DFT results

compound; symmetry; case; method; ΔE vs. the undeformed cell [meV atom⁻¹]; average in-plane normal stress (+ tensile, − compressive) [GPa]
Ca3I8Sn; P3m1; +1% biaxial strain in the (0001) plane; LDA; 0.873; 0.365